DFT results

orthorhombic beryllium silicon nitride (Pna2₁), ion: H, by: interstitial, charge: 0, directions: 1 / a learned potential (on structures that it relaxed and DFT didn't) / migration barrier for interstitial H in a neutral cell along the easiest path, by a learned potential 0.89 eV